MACE-MPA-0 (machine-learned potential) predicts that the neutral point defect Ge$_{Si}$ in ordered Ge$_{1.5}$Si$_{1.5}$N$_{4}$ (space group R3) (28-atom cell, from the pure elements) has an E$_{f}$ of 2.26 eV.

PBE+rVV10L predicts that the point defect Ag$_{Pd}$ in PdNi$_{3}$ (space group P4/mmm) (25% Ag) has a N(E) within ~0.4 eV of E$_{F}$ of 1.517 states/eV per atom, a M$_{tot}$ per cell of 8.341 μ_B and a maximum site-projected spin moment of 0.701 μ_B.

PBE predicts that a nanosheet of ordered In$_{0.5}$Al$_{0.25}$Ga$_{0.25}$Se$_{0.5}$Te$_{0.5}$ has a conduction band minimum below the vacuum level of 4.54 eV.

PBE gives an A-Gd$_{2}$O$_{3}$(0001) slab (17.5 Å film) a net spin moment of 2.80 μ_B/atom.

PET-OMat-S (machine-learned potential) gives the neutral point defect V$_{Ga}$ (site 1 of 2) in ordered In$_{0.5}$Ga$_{0.5}$N (space group P3m1) (32-atom cell, from the pure elements) an E$_{f}$ of 6.16 eV.

PBE+D3(BJ) predicts that PbSnI4 (space group P2/m) has a wavenumber of the lowest-lying optical phonon at the Brillouin zone centre (negative if imaginary) of 32.78 cm-1.

r2SCAN predicts that an ordered Sn$_{0.5}$Ge$_{0.5}$(10$\bar{1}$0) slab (space group P6$_{3}$/mmc) (7.1 Å film) (remark: doubtful: it includes the strain energy of another functional's geometry) has a γ$_{surf}$ of 0.49 J m-2.

Measurements on CdSe (hexagonal, P63mc) find an electron affinity of 4.95 eV. HSE06@PBE gives a wurtzite CdSe(10$\bar{1}$0) slab (11.2 Å film) a conduction band minimum below the vacuum level of 4.25 eV.

PBEsol0 gives Hg substituting for In in InGaAl2O6 (space group Cm) (1 in 4) a calculated maximum gap around the Fermi energy of 2.494 eV, a calculated ε(lowest unoccupied) − ε(highest occupied) of 1.605 eV, a M$_{tot}$ per cell of 1 μ_B and a maximum site-projected spin moment of 0.350 μ_B.

LDA gives the (10-10) surface of HfTi2N3 (space group P-3m1) (5.3 Å film) (remark: doubtful: it includes the strain energy of another functional's geometry) a γ$_{surf}$ of 3.41 J m-2.

PBE gives ordered Sc$_{0.25}$In$_{0.75}$N (space group Pm$\bar{3}$m) an energy relative to the composition-weighted average of InN and ScN in their Fm$\bar{3}$m forms of 60.56 meV per atom.

PBEsol gives the neutral point defect V$_{Ge}$ (site 1 of 2) in a sheet of GeAsSe (24-atom cell) a conduction band minimum below the vacuum level of 4.29 eV.

GFN1-xTB (tight binding) gives ordered AlAs$_{0.75}$P$_{0.25}$ (space group P$\bar{4}$3m) a bulk modulus B of 69 GPa.

PBE predicts that the point defect C$_{N}$ (site 5 of 6) in Ga$_{2}$AlN$_{3}$ (space group P3m1) (5.56% C) has a calculated ε(lowest unoccupied) − ε(highest occupied) of 0.000 eV.

LDA predicts that the (010) surface of Fe3CoPdNi (space group Amm2) (5.3 Å film) has a WF of 5.06 eV.

SevenNet-0 (machine-learned potential) predicts that YTh$_{3}$P$_{7}$Cl (space group P1) (close pair) has a pair interaction energy (negative = attractive) of 0.498 eV.